First-principles data

When ZnCu2O3 (space group No. 119) is calculated with r2SCAN+U, the density is 5.97 g/cc and the decomposition energy ΔE_d (compound minus competing phases) is 37 meV/atom. When the Pa2BiS6(10-10) surface (space group No. 147) is calculated with r2SCAN+rVV10, the surface energy per unit area is 0.58 J/m^2. When LuCa2S3 (space group No. 164) is calculated with r²SCAN, the density is 4.51 g/cc, the decomposition energy ΔE_d (compound minus competing phases) is 7 meV/atom, the cohesive energy per atom is 5.21 eV per atom and the electronic DOS g(E_F) is 0.20 per eV per atom. We ran r2SCAN+rVV10 on IrLaCl (space group No. 164) and found that its average volume per atom is 26.8 A^3/atom. When pyroxene NiCaGe2O6 is calculated with r²SCAN, the B_0 is 115 GPa. When Ga3MoZr (space group No. 65) is calculated with r²SCAN, the total magnetic moment per atom is 0.00 μ_B/atom. We ran r²SCAN on NaSb2Si2O6N (space group R32) and found that its computed electronic band gap is 2.97 eV. We ran r²SCAN on KCs5AsI3 (space group No. 11) and found that its total magnetic moment per atom is 0.00 μ_B/atom.